* low-density a-InGaZnO4 (ρ = 5.24 g/cm³), O atom (bonded to 2 Ga and 1 Zn; 3.35 Å from the defect) at an O vacancy holding one H (charge +1; as H on metal; the missing O was bonded to 2 In and 1 Zn; nearest metals In at 2.0 Å, In at 2.1 Å, Zn at 2.2 Å, Zn at 3.1 Å and Ga at 3.2 Å): r2SCAN (remark: not checked against measurements; a learned potential made the glass; without the cell's charged background, about 0.2 eV higher per unit of positive charge; with the core hole its sign may differ) initial-state chemical shift of the O 1s binding energy from its mean in the defect-free film 0.13 eV, defect-induced initial-state shift in the O 1s binding energy of the same atom 0.11 eV
* amorphous InGaO_x (In/Ga = 2/1), O atom (bonded to 2 In and 1 Ga; to 1 In and 2 Ga without the defect; 3.68 Å from the defect) at an O vacancy (charge +2; the missing O was bonded to 1 In and 2 Ga; nearest metals Ga at 2.3 Å, Ga at 2.4 Å, In at 2.4 Å, Ga at 3.1 Å and Ga at 3.1 Å): r2SCAN (remark: not checked against measurements; a learned potential made the glass; the structure isn't a minimum in HSE06; includes a lasting rearrangement of the glass; without the cell's charged background, about 0.2 eV higher per unit of positive charge; with the core hole its sign may differ) initial-state chemical shift of the O 1s binding energy from its mean in the defect-free film 0.26 eV, defect-induced initial-state shift in the O 1s binding energy of the same atom -0.37 eV
* amorphous oxide with a metal composition of In:Ga:Zn = 2:1:1, O atom (bonded to 1 In, 1 Ga and 2 Zn; 3.04 Å from the defect) at an O vacancy holding two H (charge 0; as two H on metals; the missing O was bonded to 1 In, 1 Ga and 1 Zn; nearest metals Zn at 1.5 Å, Ga at 2.0 Å, In at 2.2 Å, Ga at 2.8 Å and Zn at 3.7 Å): r2SCAN (remark: not checked against measurements; a learned potential made the glass; with the core hole its sign may differ) initial-state chemical shift of the O 1s binding energy from its mean in the defect-free film -0.24 eV, defect-induced initial-state shift in the O 1s binding energy of the same atom 0.10 eV
* amorphous In2O3, O atom (bonded to 3 In; 3.75 Å from the defect) at interstitial H (charge -1; as H on metal; nearest metals In at 1.8 Å, In at 2.3 Å, In at 2.5 Å, In at 2.5 Å and In at 3.2 Å): r2SCAN (remark: not checked against measurements; a learned potential made the glass; usually not the lowest form at this charge; without the cell's charged background, about 0.2 eV higher per unit of positive charge; with the core hole its sign may differ) initial-state chemical shift of the O 1s binding energy from its mean in the defect-free film -0.12 eV, defect-induced initial-state shift in the O 1s binding energy of the same atom 0.10 eV
* amorphous oxide with a metal composition of In:Ga:Zn = 2:3:1, O atom (bonded to 1 In and 2 Ga; 2.93 Å from the defect) at interstitial H (charge -1; as H on metal; nearest metals In at 1.8 Å, Ga at 1.8 Å, Zn at 2.8 Å, Ga at 3.0 Å and In at 3.1 Å): r2SCAN (remark: not checked against measurements; a learned potential made the glass; usually not the lowest form at this charge; without the cell's charged background, about 0.2 eV higher per unit of positive charge; with the core hole its sign may differ) initial-state chemical shift of the O 1s binding energy from its mean in the defect-free film -0.07 eV, defect-induced initial-state shift in the O 1s binding energy of the same atom -0.12 eV
* amorphous oxide with a metal composition of In:Ga:Zn = 2:1:2, O atom (bonded to 3 In; 2.79 Å from the defect) at interstitial H (charge -1; as H on metal; nearest metals Ga at 1.7 Å, In at 1.9 Å, In at 3.0 Å, Ga at 3.0 Å and In at 3.2 Å): r2SCAN (remark: not checked against measurements; a learned potential made the glass; usually not the lowest form at this charge; without the cell's charged background, about 0.2 eV higher per unit of positive charge; with the core hole its sign may differ) initial-state chemical shift of the O 1s binding energy from its mean in the defect-free film -0.31 eV, defect-induced initial-state shift in the O 1s binding energy of the same atom -0.01 eV
* amorphous In-Ga-Zn oxide (In:Ga:Zn = 1:2:1), O atom (bonded to 3 In; 2.97 Å from the defect) at an O vacancy holding one H (charge +1; as H on metal; the missing O was bonded to 1 In, 2 Ga and 1 Zn; nearest metals Ga at 1.8 Å, Ga at 2.1 Å, In at 2.2 Å, Zn at 2.4 Å and Zn at 3.6 Å): r2SCAN (remark: not checked against measurements; a learned potential made the glass; without the cell's charged background, about 0.2 eV higher per unit of positive charge; with the core hole its sign may differ) initial-state chemical shift of the O 1s binding energy from its mean in the defect-free film -0.25 eV, defect-induced initial-state shift in the O 1s binding energy of the same atom -0.11 eV
* amorphous oxide with a metal composition of In:Ga:Zn = 5:1:3, O atom (neighbours Ga at 1.84 Å (which has 4 O), Zn at 1.94 Å (4 O), In at 2.08 Å (5 O); 3.46 Å from the defect) at an O vacancy (charge +2; the missing O was bonded to 3 In and 1 Zn; nearest metals Zn at 2.1 Å, In at 2.5 Å, In at 2.8 Å, In at 2.9 Å and Zn at 3.2 Å): r2SCAN (remark: not checked against measurements; a learned potential made the glass; includes a lasting rearrangement of the glass; without the cell's charged background, about 0.2 eV higher per unit of positive charge; with the core hole its sign may differ) initial-state chemical shift of the O 1s binding energy from its mean in the defect-free film 0.49 eV, defect-induced initial-state shift in the O 1s binding energy of the same atom -0.40 eV
* amorphous InGaO_x (In/Ga = 3/1), O atom (bonded to 4 In; 2.29 Å from the defect) at an O vacancy (charge +2; the missing O was bonded to 4 In and 1 Ga; nearest metals Ga at 2.2 Å, In at 2.2 Å, In at 2.4 Å, In at 2.5 Å and In at 2.6 Å): r2SCAN (remark: not checked against measurements; a learned potential made the glass; includes a lasting rearrangement of the glass; without the cell's charged background, about 0.2 eV higher per unit of positive charge; with the core hole its sign may differ) initial-state chemical shift of the O 1s binding energy from its mean in the defect-free film 0.10 eV, defect-induced initial-state shift in the O 1s binding energy of the same atom 0.41 eV
* amorphous InZnO_x (In/Zn = 1/3), O atom (bonded to 4 Zn; 3.83 Å from the defect) at interstitial H (charge -1; as a hydroxyl; nearest metals Zn at 2.2 Å, Zn at 2.3 Å, Zn at 2.4 Å, Zn at 2.6 Å and In at 2.8 Å): r2SCAN (remark: not checked against measurements; a learned potential made the glass; it may ionize in a larger cell; metals trap two of the electrons, and in HSE06 such forms are almost never as stable as charge +1; without the cell's charged background, about 0.2 eV higher per unit of positive charge; with the core hole its sign may differ) initial-state chemical shift of the O 1s binding energy from its mean in the defect-free film -0.06 eV, defect-induced initial-state shift in the O 1s binding energy of the same atom 0.02 eV
* amorphous Ga-Zn oxide (Ga:Zn = 1:2), O atom (bonded to 2 Ga and 1 Zn; 3.53 Å from the defect) at interstitial H (charge +1; as a hydroxyl; nearest metals Ga at 2.4 Å, Zn at 2.5 Å, Zn at 2.6 Å, Ga at 2.8 Å and Zn at 3.1 Å): r2SCAN (remark: not checked against measurements; a learned potential made the glass; without the cell's charged background, about 0.2 eV higher per unit of positive charge; with the core hole its sign may differ) initial-state chemical shift of the O 1s binding energy from its mean in the defect-free film 0.40 eV, defect-induced initial-state shift in the O 1s binding energy of the same atom 0.02 eV
* amorphous In-Zn oxide (In:Zn = 5:1), O vacancy (charge +2): r2SCAN (remark: not checked against measurements; a learned potential made the glass; without the cell's charged background, about 0.2 eV higher per unit of positive charge; with the core hole its sign may differ; some sites aren't minima in HSE06; some sites include a lasting rearrangement of the glass) initial-state ΔE_B(O 1s) (mean for the defect's O neighbors within 4 Å, referenced to the same atoms in the defect-free cell, averaged over 8 sites) 0.18 eV, initial-state O 1s ⟨E_B(with defect) − E_B(without defect)⟩ over the same O atoms within 4 Å of the defect (minimum of 8 sites) -0.01 eV, initial-state ΔE_B(O 1s) (mean for the defect's O neighbors within 4 Å, referenced to the same atoms in the defect-free cell, highest of 8 sites) 0.34 eV
* amorphous InGaO_x (In/Ga = 1/1), O atom (bonded to 2 In and 1 Ga; 3.15 Å from the defect) at an O vacancy holding two H (charge +2; as one H on metal and a hydroxyl; the missing O was bonded to 1 In and 2 Ga; nearest metals Ga at 1.6 Å, In at 2.1 Å, Ga at 2.7 Å, Ga at 3.0 Å and In at 3.2 Å): r2SCAN (remark: not checked against measurements; a learned potential made the glass; without the cell's charged background, about 0.2 eV higher per unit of positive charge; with the core hole its sign may differ) initial-state chemical shift of the O 1s binding energy from its mean in the defect-free film -0.34 eV, defect-induced initial-state shift in the O 1s binding energy of the same atom 0.07 eV
* amorphous oxide with a metal composition of In:Ga:Zn = 3:1:1, O atom (bonded to 4 In; 2.91 Å from the defect) at an O vacancy holding one H (charge +1; as H on metal; the missing O was bonded to 1 In and 3 Zn; nearest metals Zn at 2.0 Å, Zn at 2.1 Å, Zn at 2.4 Å, In at 2.5 Å and In at 3.0 Å): r2SCAN (remark: not checked against measurements; a learned potential made the glass; without the cell's charged background, about 0.2 eV higher per unit of positive charge; with the core hole its sign may differ) initial-state chemical shift of the O 1s binding energy from its mean in the defect-free film 0.54 eV, defect-induced initial-state shift in the O 1s binding energy of the same atom 0.04 eV
* Ga2O3 (amorphous), O atom (bonded to 3 Ga; 2.94 Å from the defect) at an O vacancy holding one H (charge +1; as H on metal; the missing O was bonded to 3 Ga; nearest metals Ga at 1.7 Å, Ga at 1.9 Å, Ga at 2.1 Å, Ga at 3.3 Å and Ga at 3.4 Å): r2SCAN (remark: not checked against measurements; a learned potential made the glass; without the cell's charged background, about 0.2 eV higher per unit of positive charge; with the core hole its sign may differ) initial-state chemical shift of the O 1s binding energy from its mean in the defect-free film 0.41 eV, defect-induced initial-state shift in the O 1s binding energy of the same atom 0.53 eV
* amorphous InGaO_x (In/Ga = 1/5), O atom (bonded to 1 In and 2 Ga; 2.56 Å from the defect) at an O vacancy holding one H (charge +1; as H on metal; the missing O was bonded to 1 In and 3 Ga; nearest metals Ga at 2.0 Å, In at 2.3 Å, Ga at 2.4 Å, Ga at 2.9 Å and In at 3.6 Å): r2SCAN (remark: not checked against measurements; a learned potential made the glass; without the cell's charged background, about 0.2 eV higher per unit of positive charge; with the core hole its sign may differ) initial-state chemical shift of the O 1s binding energy from its mean in the defect-free film 0.03 eV, defect-induced initial-state shift in the O 1s binding energy of the same atom 0.09 eV
* amorphous oxide with a metal composition of In:Ga:Zn = 3:2:1, O atom (bonded to 2 In, 1 Ga and 1 Zn; 3.63 Å from the defect) at interstitial H (charge -1; as H on metal; nearest metals Ga at 1.8 Å, In at 2.0 Å, Zn at 2.4 Å, In at 2.5 Å and Ga at 2.8 Å): r2SCAN (remark: not checked against measurements; a learned potential made the glass; usually not the lowest form at this charge; includes a lasting rearrangement of the glass; without the cell's charged background, about 0.2 eV higher per unit of positive charge; with the core hole its sign may differ) initial-state chemical shift of the O 1s binding energy from its mean in the defect-free film 0.10 eV, defect-induced initial-state shift in the O 1s binding energy of the same atom -0.16 eV
* amorphous Ga-Zn oxide (Ga:Zn = 2:1), O atom (bonded to 2 Ga and 1 Zn; 3.10 Å from the defect) at interstitial H (charge +1; as a hydroxyl; nearest metals Zn at 2.3 Å, Ga at 2.4 Å, Zn at 2.6 Å, Zn at 2.8 Å and Ga at 3.1 Å): r2SCAN (remark: not checked against measurements; a learned potential made the glass; without the cell's charged background, about 0.2 eV higher per unit of positive charge; with the core hole its sign may differ) initial-state chemical shift of the O 1s binding energy from its mean in the defect-free film 0.07 eV, defect-induced initial-state shift in the O 1s binding energy of the same atom 0.07 eV
* amorphous oxide with a metal composition of In:Ga:Zn = 3:1:2, O atom (bonded to 2 In, 1 Ga and 1 Zn; to 1 In, 1 Ga and 1 Zn without the defect; 2.36 Å from the defect) at interstitial H (charge +1; as a hydroxyl; nearest metals Zn at 2.5 Å, Ga at 2.5 Å, In at 2.6 Å, In at 2.8 Å and In at 2.9 Å): r2SCAN (remark: not checked against measurements; a learned potential made the glass; without the cell's charged background, about 0.2 eV higher per unit of positive charge; with the core hole its sign may differ) initial-state chemical shift of the O 1s binding energy from its mean in the defect-free film 0.01 eV, defect-induced initial-state shift in the O 1s binding energy of the same atom 0.17 eV
* amorphous oxide with a metal composition of In:Ga:Zn = 1:1:2, O atom (bonded to 1 In, 1 Ga and 2 Zn; 3.49 Å from the defect) at interstitial H (charge -1; as a hydroxyl; nearest metals Ga at 2.4 Å, In at 2.7 Å, In at 2.8 Å, Zn at 3.0 Å and In at 3.0 Å): r2SCAN (remark: not checked against measurements; a learned potential made the glass; it may ionize in a larger cell; metals trap two of the electrons, and in HSE06 such forms are almost never as stable as charge +1; includes a lasting rearrangement of the glass; without the cell's charged background, about 0.2 eV higher per unit of positive charge; with the core hole its sign may differ) initial-state chemical shift of the O 1s binding energy from its mean in the defect-free film -0.57 eV, defect-induced initial-state shift in the O 1s binding energy of the same atom -0.05 eV
* amorphous In-Ga-Zn oxide (In:Ga:Zn = 1:3:6), O atom (bonded to 1 Ga and 3 Zn; 3.05 Å from the defect) at an O vacancy (charge +2; the missing O was bonded to 4 Zn; nearest metals Zn at 2.2 Å, Zn at 2.3 Å, Zn at 2.5 Å, Zn at 2.6 Å and Zn at 2.7 Å): r2SCAN (remark: not checked against measurements; a learned potential made the glass; without the cell's charged background, about 0.2 eV higher per unit of positive charge; with the core hole its sign may differ) initial-state chemical shift of the O 1s binding energy from its mean in the defect-free film 0.53 eV, defect-induced initial-state shift in the O 1s binding energy of the same atom 0.44 eV
* amorphous oxide with a metal composition of In:Ga:Zn = 4:2:3, O atom (bonded to 1 In, 1 Ga and 2 Zn; 3.68 Å from the defect) at an O vacancy holding one H (charge +1; as H on metal; the missing O was bonded to 3 In and 1 Zn; nearest metals In at 2.1 Å, In at 2.3 Å, Zn at 2.3 Å, In at 2.4 Å and Zn at 3.2 Å): r2SCAN (remark: not checked against measurements; a learned potential made the glass; without the cell's charged background, about 0.2 eV higher per unit of positive charge; with the core hole its sign may differ) initial-state chemical shift of the O 1s binding energy from its mean in the defect-free film 0.93 eV, defect-induced initial-state shift in the O 1s binding energy of the same atom 0.04 eV
* amorphous oxide with a metal composition of In:Ga:Zn = 10:1:1, O atom (bonded to 3 In; 3.62 Å from the defect) at interstitial H (charge +1; as a hydroxyl; nearest metals In at 2.5 Å, In at 2.7 Å, Ga at 2.7 Å, In at 2.8 Å and In at 2.9 Å): r2SCAN (remark: not checked against measurements; a learned potential made the glass; includes a lasting rearrangement of the glass; without the cell's charged background, about 0.2 eV higher per unit of positive charge; with the core hole its sign may differ) initial-state chemical shift of the O 1s binding energy from its mean in the defect-free film -0.50 eV, defect-induced initial-state shift in the O 1s binding energy of the same atom -0.26 eV
* amorphous In-Ga-Zn oxide (In:Ga:Zn = 1:1:4), O atom (bonded to 1 Ga and 3 Zn; 2.92 Å from the defect) at an O vacancy (charge 0; the missing O was bonded to 2 Ga and 1 Zn; nearest metals Ga at 1.4 Å, Ga at 1.6 Å, Zn at 1.7 Å, Ga at 3.1 Å and Ga at 3.5 Å): r2SCAN (remark: not checked against measurements; a learned potential made the glass; with the core hole its sign may differ) initial-state chemical shift of the O 1s binding energy from its mean in the defect-free film 0.29 eV, defect-induced initial-state shift in the O 1s binding energy of the same atom 0.00 eV